Calculated properties

Mg$_2$ZnO$_3$ (P-3m1) | HSE | heat of formation: -2.34 eV atom⁻¹
CoNiB (Fmmm) | r²SCAN | heat of formation: -0.22 eV atom⁻¹
Mg5NbRh6 (Cmmm) | r²SCAN | heat of formation: -0.59 eV atom⁻¹
Al$_{35}$MoN$_{36}$ (P3m1) | HSEsol | heat of formation: -1.52 eV atom⁻¹
Y$_2$W$_2$O$_7$ (R3m) | r²SCAN | heat of formation: -2.83 eV atom⁻¹
Sc$_2$TeSe$_2$ (Fddd) | HSE06+D3 | heat of formation: -1.79 eV atom⁻¹
Pb$_7$InZr$_8$O$_{24}$ (P1) | B3LYP | heat of formation: -2.69 eV atom⁻¹
Sr$_3$Pd$_2$Ga$_9$ (Immm) | r2SCAN+rVV10 | heat of formation: -0.57 eV atom⁻¹
NiAuIn$_2$ (Fm-3m) | r2SCAN+rVV10 | heat of formation: -0.03 eV atom⁻¹
Cu$_{32}$Cd$_{15}$PdO$_{64}$ (P1) | r2SCAN+U | heat of formation: -0.82 eV atom⁻¹
Mg$_3$Te$_2$Se (Cc) | HSE | heat of formation: -1.16 eV atom⁻¹
OsSbTe (P2$_1$/c) | r2SCANh | heat of formation: -0.19 eV atom⁻¹